| Formula | Space group | Functional | Result | expt. |
|---|---|---|---|---|
| Zr<sub>5</sub>YN<sub>6</sub> | C2/m, monoclinic | r2SCAN | density 7.02 g/cm³; energy above competing phases 22 meV/atom; cohesive energy 7.05 eV/atom; states at Fermi level 0.31 per eV per atom | - |
| Mn3B | Cmcm | r2SCAN | density 6.77 g/cm³; energy above competing phases 18 meV/atom; cohesive energy 4.19 eV/atom; states at Fermi level 0.23 per eV per atom | - |
| OsGe | P2<sub>1</sub>3, cubic | r2SCAN | density 14.81 g/cm³; energy above competing phases 170 meV/atom; cohesive energy 5.88 eV/atom | - |
| BaSr<sub>2</sub>As<sub>2</sub>O<sub>8</sub> | R-3m, rhombohedral | r2SCAN | density 5.23 g/cm³; energy above competing phases 10 meV/atom; cohesive energy 5.13 eV/atom | - |
| V<sub>2</sub>Tl<sub>4</sub>O<sub>7</sub> | P-3m1, trigonal | r2SCAN | density 7.20 g/cm³; energy above competing phases -17 meV/atom; cohesive energy 4.74 eV/atom | V2Tl4O7 (phase not stated): density = 8.21 g/cm³ (292 K) |
| Mg2ZnAs2 | P3m1 | r²SCAN+rVV10 | density 4.44 g/cm³; energy above competing phases 4 meV/atom; cohesive energy 2.89 eV/atom | - |
| Mo<sub>2</sub>O<sub>3</sub> | R-3c, rhombohedral | r2SCAN | density 7.62 g/cm³; energy above competing phases 27 meV/atom; cohesive energy 5.83 eV/atom; states at Fermi level 0.12 per eV per atom | - |
| Ru<sub>2</sub>Ba<sub>3</sub>O<sub>7</sub> | I4/mmm, tetragonal | r2SCAN | density 6.98 g/cm³; energy above competing phases 10 meV/atom; cohesive energy 5.39 eV/atom; states at Fermi level 0.17 per eV per atom | - |
| Fe<sub>5</sub>SiB<sub>2</sub> | I4/mcm, tetragonal | r2SCAN | density 6.92 g/cm³; energy above competing phases -3 meV/atom; cohesive energy 5.31 eV/atom; states at Fermi level 0.52 per eV per atom | - |
| Al<sub>2</sub>Mg | I4<sub>1</sub>/amd, tetragonal | r2SCAN | density 2.44 g/cm³; energy above competing phases 34 meV/atom; cohesive energy 2.95 eV/atom; states at Fermi level 0.39 per eV per atom | - |
| SnGaCuS<sub>4</sub> | I-4, tetragonal | r2SCAN | density 4.10 g/cm³; energy above competing phases 32 meV/atom; cohesive energy 3.70 eV/atom | - |
| BiIn<sub>2</sub>Pt<sub>9</sub> | P4/mmm, tetragonal | r2SCAN | density 18.27 g/cm³; energy above competing phases 20 meV/atom; cohesive energy 5.17 eV/atom; states at Fermi level 0.48 per eV per atom | - |
| Sc3S | Cmcm | r2SCAN | density 3.47 g/cm³; energy above competing phases 71 meV/atom; cohesive energy 4.75 eV/atom; states at Fermi level 0.71 per eV per atom | - |
| Ni<sub>5</sub>Fe<sub>7</sub> | P4/mmm, tetragonal | r2SCAN | density 8.38 g/cm³; energy above competing phases 15 meV/atom; cohesive energy 4.74 eV/atom; states at Fermi level 0.64 per eV per atom | - |
| Sn<sub>4</sub>AuK<sub>3</sub> | Pmmn, orthorhombic | r2SCAN | density 4.41 g/cm³; energy above competing phases -41 meV/atom; cohesive energy 2.74 eV/atom | - |
| CdBa | Pm-3m, cubic | r2SCAN | density 5.45 g/cm³; energy above competing phases -24 meV/atom; cohesive energy 1.90 eV/atom; states at Fermi level 0.71 per eV per atom | - |
| SnBeAg<sub>2</sub>Se<sub>4</sub> | I-42m, tetragonal | r²SCAN+rVV10 | density 5.68 g/cm³; energy above competing phases 54 meV/atom; cohesive energy 3.46 eV/atom | - |
| stannite-type CdCu<sub>2</sub>SiTe<sub>4</sub> | - | r²SCAN+rVV10 | density 5.86 g/cm³; energy above competing phases 8 meV/atom; cohesive energy 3.26 eV/atom | density = 5.8811 g/cm³ (tetragonal, calculated from X-ray cell) |
| Zr3Te2S4 | P3m1 | r²SCAN+rVV10 | density 4.76 g/cm³; energy above competing phases 14 meV/atom; cohesive energy 5.45 eV/atom; states at Fermi level 0.12 per eV per atom | - |
| GaPt<sub>6</sub>Nb | Fm-3m, cubic | r2SCAN | density 18.06 g/cm³; energy above competing phases 62 meV/atom; cohesive energy 5.97 eV/atom; states at Fermi level 0.30 per eV per atom | - |
| quadruple perovskite Ru<sub>4</sub>Cu<sub>3</sub>CaO<sub>12</sub> | - | r2SCAN | density 6.74 g/cm³; energy above competing phases 6 meV/atom; cohesive energy 4.92 eV/atom; states at Fermi level 0.31 per eV per atom | - |
| Li<sub>2</sub>GeVO<sub>5</sub> | P4/nmm, tetragonal | r2SCAN | density 3.78 g/cm³; energy above competing phases 6 meV/atom; cohesive energy 5.19 eV/atom | - |
| PN<sub>2</sub>H | P2<sub>1</sub>2<sub>1</sub>2<sub>1</sub>, orthorhombic | r2SCAN | density 2.57 g/cm³; energy above competing phases -52 meV/atom; cohesive energy 4.30 eV/atom | - |
| SrFeC | P4/nmm | r²SCAN+rVV10 | density 4.75 g/cm³; energy above competing phases 167 meV/atom; cohesive energy 4.80 eV/atom; states at Fermi level 0.25 per eV per atom | - |